Calculated properties

| Formula | Space group | System | Theory | Remark | Result |
|---|---|---|---|---|---|
| uncovered (10-10) surface of hexagonal wurtzite-type ZnO | - | ordered monolayer of the alcohol C10H5F17O (R-OH → RO* + H*, R = 1H,1H,2H,2H-perfluorodecyl, H* on a surface anion), 1.99 molecules per nm², 1 per cell | BEEF-vdW on rev-vdW-DF2 geometries | not checked against measurements | energy of reaction per attached molecule starting from the unfunctionalised substrate and the gas (negative if downhill) -2.02 eV |
| α-aluminum(III) oxide | - | carbon–gallium complex (C_O–Ga_Al), in its lowest form at each charge | DFT-r2SCAN | not checked against measurements | V_rel (q = -2, EF = VBM) 14.7 Å^3; V_rel (q = -2, EF = CBM) -1.2 Å^3; rate of change of the formation energy with equibiaxial tensile strain in (001), charge -2, Fermi level at the top of the valence band -536 meV/%; lowest slope of formation energy vs. tensile strain among defect orientations, uniaxial stress along [100], charge -2, Fermi level at the valence band maximum -206 meV/%; upper limit over orientations of the formation energy vs. tensile strain slope, uniaxial stress along [100], charge -2, Fermi energy at the valence band edge -169 meV/% |
| NaCl | Fm-3m | in tension along [111], other stresses relaxed | DFT-r2SCAN | not checked against measurements; approximate; only a few wavevectors were tested | elastic-instability-limited theoretical strength (true stress) 8.24 GPa; tensile engineering strain at first instability 22.4 % |
| GaAl3P4 | P-43m, No. 215 | calcium incorporated on the gallium sublattice (Ca_Ga), an ordered alloy, with the pure elements as reservoirs | r²SCAN with HSE06 band edges | not converged with the cell's size; not checked against measurements | energy of defect formation with the Fermi level at the gap centre 0.55 eV; q minimizing the formation energy E_f(q) at EF = Eg/2 above the VBM -1 e |
| H2O* → OH* + H* on Mo(321) precovered with 2.7 CH2CHCH2/nm² | - | 1.11 nm² cell | harmonic transition-state theory on rev-vdW-DF2 | this method missed its lab check on clean surfaces' barriers | log10 of the reverse rate coefficient in s⁻¹ per surface site at 300 °C, for unit coverages of the reacting species -3.7 |
| ZrB2 (zirconium boride) | P6/mmm, No. 191 | vacancy-assisted beryllium migration, on Zr's site, paired with a vacancy of Zr | DFT-r2SCAN | this method missed its lab check; may not be converged with the cell's size; an upper bound | diffusion activation energy at constant vacancy concentration 4.29 eV |
| water-induced B-N bond scission in the B(OH)2-NHBH2 model cluster for boron nitride, aqueous phase | - | 3 further explicit waters, in pure water, an alternative to the lowest path found, associative path | r²SCAN-D4/SMD//B3LYP-D4 | this method missed its lab check; a structure keeps a stray imaginary mode | ΔG‡(25 °C, largest rise from reactants or any earlier minimum) 92.3 kJ/mol |
| wurtzite GaN | P63mc | Sc on Ga's site next to interstitial N, charge +1, spin 1, about Cs symmetry, nucleus: N with 4 Ga at 1.90 to 1.96 Å, 2.82 Å from the atom with the most spin, mean of 2 alike | PBEsol on HSE06 geometries | - | a_iso(¹⁴N) 3.80 MHz; ¹⁴N anisotropic hyperfine constant b (A∥ = a + 2b) 1.01 MHz; integrated spin magnetization in the atom's Voronoi volume 0.037 electrons |
| ZrCp(NMe2)3 adsorbed on bare W(110) | - | coverage 0.88 per nm², intact | vdW-DF2 | partly dissociated, with a bond stretched by over 18% | closest bonding distance of adsorbate Zr to surface W 3.10 Å |
| diamond cubic Si | Fd-3m | Sn on Si's site next to Te on Si's site, charge +1, spin 1/2, about C3v symmetry, nucleus: Si with 4 Si at 2.35 to 2.36 Å, 3.62 Å from the atom with the most spin, mean of 6 alike | PBEsol on HSE06 geometries | probably depends on the cell's size; the isotropic part lacks core polarization | ²⁹Si Fermi contact term -7.74 MHz; A_dip(²⁹Si) (A∥ = A_iso + 2A_dip) -0.34 MHz |
| one Ta adatom at the triangular-microfaceted B step of the Rh(111) surface | - | - | DFT-PBEsol | the same calculation in r2SCAN+rVV10 missed its lab check on metal adatoms; the adatom is metastable, as it's lower once it enters or rearranges the surface | E_ads at the step foot (vs. free atom, negative = bound) -9.688 eV |
| one extra Y atom in organosilicate glass (SiCOH) with a 1:1 methyl:Si ratio | - | Fermi level at mid-gap | PBEsol on r²SCAN geometries | not checked against measurements; the glass is a bond-switching model; a higher charge may be more stable | thermodynamically stable charge state 1 e |
| Ru/o-ZrO2/Ru stack in short circuit ((111)-oriented Pca2_1 film, (0001)-oriented metal) | - | 6 cation planes thick, hcp Ru strained to fit the film, abrupt single-domain model, polarization counted from cubic fluorite, with 1/2 O removed and 1/2 F added for each outermost cation at its top interface, polarized away from the top interface | PBEsol with a finer k-mesh on r²SCAN+rVV10 geometries | the same calculation in HSE06 missed its lab check | n-type SBH (polarization away from the interface) 1.17 eV; electron Schottky barrier height with polarization pointing toward the interface 1.59 eV; hole injection barrier at the electrode from which the polarization points away 2.64 eV; Schottky barrier for holes ΦBp (P toward the contact) 2.22 eV |
| aqueous-phase oxidation of Si(OSiH3)(OH)2-CH3 at its Si-C bond by H2O2 with F⁻ anion (cluster model of a low-k organosilicate) | - | 3 further explicit waters, etchant at 1 mol/L, its parts already together, multistep oxidation | LC-ωPBE-D3(BJ)/SMD//B3LYP-D4 | this method missed its lab check; the change with temperature is unreliable | log10 of the per-bond transition state theory rate in s⁻¹ at 80 °C with 1 M preformed etchant complex -14.8 |
| monoclinic HfO2 | P21/c | Si on Hf's site next to Ta on Hf's site, in its lowest form at each charge | DFT-HSE06 | the supercell may bias an open shell's anisotropy; not checked against measurements | strain derivative of the formation energy in charge state 0 under tensile biaxial strain in the (001) plane 99 meV/%; slope of defect formation energy vs. axial tensile strain, uniaxial stress in the [100] direction, q = 0 -18 meV/% |
| breakdown of surface-bound Al(CH3)3 to adsorbed Al(CH3)2 and CH3 fragments on Al-terminated θ-CuAl2(001) precovered with 6.8 × 10¹⁴ I atoms/cm² | - | 1.46 nm² cell | harmonic transition-state theory on optB88-vdW//rev-vdW-DF2 | the same calculation in rev-vdW-DF2 missed its lab check on clean surfaces' barriers; the surface itself rearranges; the layer rearranges into a higher form than its reference, and a lower one may exist; any barrier to entering the layer is left out; only an estimate, as no saddle converged | log10(reaction probability per collision from the gas) at 300 °C, site blocking by the layer ignored -7.4 |
| monoclinic zirconium(IV) oxide | - | barium incorporated on the zirconium sublattice (Ba_Zr), charge -1, spin 1/2, about C1 symmetry, nucleus: Ba with 8 O at 2.39 to 3.28 Å, part of the defect, 4.45 Å from the atom with the most spin | DFT-HSE06 | this charge is never the stable one; the isotropic part lacks core polarization | isotropic ¹³⁷Ba hyperfine coupling a 88.0 MHz; anisotropic ¹³⁷Ba hyperfine parameter b (A∥ = a + 2b) 27.7 MHz |
| zinc blende gallium monophosphide | - | silicon–vacancy complex (Si_Ga–V_P), charge +1, spin 1/2, about Cs symmetry, nucleus: P with 1 Si at 2.29 Å and 3 Ga at 2.39 Å, 2.29 Å from the atom with the most spin | DD-PBE0 on HSE06 geometries | this charge is never the stable one | integrated spin magnetization in the atom's Voronoi volume 0.040 electrons |
| clean GaSb(110) | - | reaction As(CH3)3(g) → As(CH3)2* + CH3* (dissociative adsorption; As(CH3)2 goes to the Sb atom and CH3 to the Ga atom) at two bonded surface atoms (bare Ga and bare Sb), 1.58 nm² cell | HSE06-D3(BJ)//r²SCAN+rVV10 | not checked against measurements | E_ads of the unreacted molecule (negative = bound) -1.38 eV; energy of reaction from isolated reactants to product, at the best site identified -1.32 eV |
| amorphous Si40O70 cell representing SiOₓ at x = 1.75 | - | one NH3 molecule | transition-state theory on PBE0-D3(BJ) on r²SCAN+rVV10 geometries | not checked against measurements; the glass is a bond-switching model; uncertain by an order of magnitude or more; a real film may be far more permeable; in some cells a lower path may be missing | log10 P (P in mol m⁻¹ s⁻¹ Pa⁻¹, dilute gas, 200 °C, median of 5 cells) -21.9; log10 P (P in mol m⁻¹ s⁻¹ Pa⁻¹, dilute gas, 400 °C, median of 5 cells) -20.1; log10 P (P in mol m⁻¹ s⁻¹ Pa⁻¹, dilute gas, 900 °C, median of 5 cells) -18.2 |
| aqueous-phase [Pd(CH2N5)(CH3N5)(OH)(H2O)] | - | square planar, singlet, ligand bound by 2 ring N, protonated at ring N; ligand, in any protonation state: 5-aminotetrazolate | ωB97M-V/SMD//B3LYP-D4 with no outer waters | - | E_HOMO -8.713 eV; ε_LUMO (orbital may be diffuse) 0.356 eV; continuum solvation energy -131.4 kJ/mol; electric dipole moment (μ) 9.81 D |
| zircon (ZrSiO4) | - | phosphorus–vacancy complex (P_Si–V_Si), charge 0, spin 1/2, about Cs symmetry, nucleus: O with 1 O at 1.30 Å and 2 Zr at 2.15 to 2.85 Å, with the most spin, mean of 2 alike | PBEsol on HSE06 geometries | - | isotropic ¹⁷O HFCC -17.2 MHz; ¹⁷O anisotropic HFCC A_aniso (A∥ = A_iso + 2A_aniso) -80.9 MHz; ¹⁷O nuclear quadrupole coupling e²Qq/h -13.1 MHz; integrated spin magnetization in the atom's Voronoi volume 0.483 electrons |
| splitting of adsorbed SiBrCl3 into adsorbed SiBrCl2 and one chlorine adatom on the silicon-terminated (210) face of HfSi (axis lengths b < c < a) | - | - | r²SCAN+rVV10//rev-vdW-DF2 | not checked against measurements | surface reaction energy ΔE, each adsorbate in its own cell -2.19 eV |
| amorphous Mo60Si15C25 (a-Mo60Si15C25) | - | melt-quenched | DFT-PBEsol | some light atoms bonded to each other; a learned potential made the glass | minimum Si–Si pair distance r_min 2.30 Å; minimum Si–C nearest-neighbour separation 1.83 Å; minimum Si–Mo nearest-neighbour separation 2.36 Å; minimum C–C pair distance r_min 1.43 Å; minimum C–Mo nearest-neighbour separation 1.95 Å; minimum Mo–Mo pair distance r_min 2.53 Å |